Simulation summary

Ga2CuTe4 (#121), started as I-42m by r2SCAN → DOS near EF (about ±0.2 eV) 0.484 states/eV per atom, GH 16.86 GPa, aggregate Young's modulus Y (VRH) 43.63 GPa, elastic stiffness c11 51.47 GPa, elastic stiffness c12 32.42 GPa, elastic stiffness c13 25.08 GPa
Cd3Zn3S2Se4 (Cm) by HSE06 → a 15.27 angstrom, lattice parameter b 4.116 angstrom, unit-cell edge length c 9.829 angstrom, density ρ 5.091 g/cm³, average nearest-neighbor distance 2.452 angstrom, ∠(a, c) of the conventional cell 105.3 deg